Simulation summary

Calculations on BNi6Si2 [No. 189] with PBEsol yield a density of 7.76 g/cm³, an energy above competing phases of -11 meV/atom and a states at Fermi level of 0.43 per eV per atom.
With r2SCAN, we obtain for Mn3Fe intermetallic [No. 47] a mean ε2 of the transitions between bands from 800 to 2500 nm of 30.3, a mean absorption of a small sphere in water from 700 to 1350 nm of 4.9 μm² per μm³ and a mean absorption of a small sphere in water from 400 to 700 nm of 12.4 μm² per μm³.
Calculations on cadmium zinc telluride (CdZn4Te5) [No. 119] with r2SCAN+rVV10 yield a lattice thermal conductivity in its best direction at 300 K by the Boltzmann equation in r2SCAN of 7.39 W/(m K).
Calculations on magnesium cadmium selenide (Mg4CdSe5) [No. 156] (temperature: 300, mass of: Cd, mass: 24.3) with Boltzmann equation in r2SCAN, with Cd's mass set to 24.3 yield a mean lattice thermal conductivity at 300 K by the Boltzmann equation in r2SCAN, with one element's mass changed of 13.90 W/(m K), a lattice thermal conductivity in its best direction at 300 K by the Boltzmann equation in r2SCAN, with one element's mass changed of 15.13 W/(m K), a lattice thermal conductivity in its worst direction at 300 K by the Boltzmann equation in r2SCAN, with one element's mass changed of 11.45 W/(m K), a ratio of the best direction's lattice thermal conductivity to the worst's at 300 K by the Boltzmann equation in r2SCAN, with one element's mass changed of 1.32, a mean lattice thermal conductivity with one isotope of each element at 300 K by the Boltzmann equation in r2SCAN, with one element's mass changed of 14.82 W/(m K) and a mean width of the phonons, as a share of their frequency, at 300 K by the Boltzmann equation in r2SCAN, with one element's mass changed of 0.92 %.